DFT results

Task: estimate the EAM (force field) result for Cu4Mo in No. 166.
Answer: volume 13.3 Å³/atom

Q: What does AM05 give for Al2GaScO6 in No. 160?
A: The volume is 10.1 Å³/atom.